Simulation summary

Calculations on the neutral C vacancy (site 2 of 2) in CGe3Si4 (space group Pm, #6) (32-site supercell) with PBE yield an average outward displacement of the defect's nearest neighbors of 0.007 Å and a largest displacement of a host atom of 0.386 Å.
With revPBE, we obtain for a (10-10) slab of C3NbTa2 (space group P-3m1, #164) (film thickness 5.4 Å) a work function of 3.85 eV.
Calculations on a neutral S antisite on the Se site in SSe2TeZn4 (space group P-42m, #111) (supercell size: 32 atoms, reference: pure elements) with PBE (remark: doubtful: it includes the strain energy of another functional's geometry) yield a defect formation enthalpy ΔH_f of -0.31 eV.
Calculations on molybdenum dioxide (space group Fd-3m, #227) with LDA+U yield a mean density of states in a window of roughly ±0.4 eV centred on E_F of 0.665 states/eV per atom.
With r2SCAN, we obtain for a (110) slab of B1 lead(II) sulfide (film thickness 10.4 Å) (remark: doubtful: so small a gap may close between the k-points) a calculated band gap of 0.10 eV. Experiment gives bulk PbS (Fm-3m) a band gap of 0.4 eV (bulk).
With LDA, we obtain for zinc-blende InP (space group F-43m) a bulk elastic modulus of 71 GPa. In experiments on it, the bulk modulus is 71 GPa (cubic).
Calculations on scandium(III) telluride (space group R-3m, #166) with PBE+D3(BJ) yield an a of 4.063 Å, a lattice parameter c of 29.84 Å, a mass density of 5.519 g/cc, a mean distance to the closest neighbouring atom of 2.859 Å and a mean interlayer d-spacing of 9.946 Å. In the lab, Sc2Te3 (hexagonal) shows a density of 5.29 g/cm³ (298 K).
With PBEsol, we obtain for the (10-10) surface of TaAl (space group R-3m) (6.8 Å film) a work function of 4.24 eV.
Calculations on Cu replacing Cd in cadmium sulphide (space group R3m, #160) (1-in-16 doping, with -0.75% equibiaxial strain parallel to (111)) with PBE+D3(BJ) (remark: doubtful: it includes the strain energy of another functional's geometry) yield a ΔE_sub of 1.58 eV.
With HSE06@PBE, we obtain for a (11-20) slab of Na2NbO6Ta (space group R-3, #148) (film thickness 11.1 Å) a calculated band gap of 4.63 eV.
Calculations on Ge replacing As (site 4 of 5) in As5In6Sb (space group Pm, #6) (1 out of 10) with r2SCAN yield a ΔE_sub of 1.36 eV.
Calculations on H8HfTiV4 (space group I-4, #82) with PET-MAD-S 1.6 (machine-learned potential) yield a volume of 7.7 Å3/atom.
With BLYP, we obtain for a (11-20) slab of AlGa2In2Sb5 (space group R3m, #160) (film thickness 4.5 Å) an electron affinity of 3.28 eV.
Calculations on Co replacing Fe in rhombohedral bismuth ferrite (1 out of 6) with vdW-DF-cx (remark: doubtful: it includes the strain energy of another functional's geometry) yield a ΔE_sub of 1.24 eV.
With PBE, we obtain for the (110) surface of WP2 (space group C2/m) (8.7 Å film) a work function of 4.86 eV.
With PBE, we obtain for a (110) slab of AuCu I (film thickness 6.1 Å) a mean distance to the closest neighbouring atom of 2.706 Å, a slab thickness between the outermost nuclei of 4.065 Å and a separation of the closest pair of atoms of 2.669 Å.
With LDA, we obtain for C replacing B (site 2 of 4) in B8CrW (space group C2/m, #12) (6.25% C-doped) a mean density of states in a window of roughly ±0.4 eV centred on E_F of 0.146 states/eV per atom.
Calculations on a 2D form of cadmium chloride (space group P-4m2, #115) (thickness of 3 layers) with r2SCAN+rVV10 yield an ionization potential (IP) of 8.17 eV.
With PBEsol, we obtain for Si replacing Sb in AsIn3Sb2 (space group Cm, #8) (1-in-10 doping, with +2.25% equibiaxial strain parallel to (001)) an a of 7.679 Å, a lattice parameter b of 13.84 Å, a lattice parameter c of 4.615 Å, an average distance from the dopant site to its 4 nearest neighbors of 2.610 Å and a per-atom volume change ΔV/V_0 of -1.276 %.
Calculations on Ag3Sb (space group Pmmn, #59) with revPBE yield a mean density of states in a window of roughly ±0.4 eV centred on E_F of 0.219 states/eV per atom.
With PBEsol, we obtain for HfN2Ti (space group P4/mmm, #123) a heat of formation of -1.86 eV atom⁻¹.
Calculations on a sheet of Sr3CaCd4Br16 with PBE yield an enthalpy of mixing from the two-dimensional end members CaCdBr4 and SrCdBr4 of the same structure type of 0.655 meV/atom.
With r2SCAN, we obtain for C6MoSi2Ti3 (space group C2, #5) a separation of the closest pair of atoms of 1.890 Å.
Calculations on a (100) slab of O6Pb2SnTi (space group I4/m, #87) (film thickness 11.4 Å) with LAK yield an ionization potential (IP) of 6.21 eV.